Simulation summary

When gallium vanadate (space group Cmcm, no. 63) is calculated with r²SCAN, the volume is 11 Å³/atom.
When a random alloy of Y0.733Sr0.267Si (space group Cmcm) is calculated with r²SCAN, the volume is 23 Å³/atom.